## hydroxylated wurtzite ZnO(0001) (5.6 bridging OH/nm²), surface O atom (bonded to 2 H and Zn; donating an H bond to F, donating an H bond to O; 0.5 Å above the adsorbate-free surface's top heavy atom) beside intact adsorbed MoF6, coverage 0.92 × 10¹⁴ cm⁻²
r2SCAN ΔSCF on r2SCAN+rVV10 geometries results
remark: its lab check passed, but had no case like this; the slab has an unscreened polarization field; partly dissociated, with a bond stretched by over 18%; a bond of the surface opens
final-state component of the O 1s CLS (referenced to the substrate line): 1.88 eV